Calculated properties

When a (001) film of SrCuSn2 (thickness ~9 Å, Al replacing the outermost Sn atoms) is calculated with r²SCAN, the density of states within about 0.2 eV of the Fermi level is 0.436 states/eV per atom. We ran MACE-MPA-0 (machine-learned potential) on MnFeCo3Ni3 (space group C2/m) and found that its volume is 11.3 Å³/atom. We ran GGA-PBEsol on a neutral Sn vacancy (next to 3 Ge and 1 Sn) in SnGe (space group Cm) (36-atom cell, Ge-rich) (remark: doubtful: a label or description may not fit the structure that was computed) and found that its formation energy is 1.68 eV. We ran r²SCAN on the neutral V(Te) defect (site 7 of 7) in Pb3CdSn3Te7 (space group P1) (28-atom supercell, referenced to the pure elements) and found that its formation energy is 2.21 eV.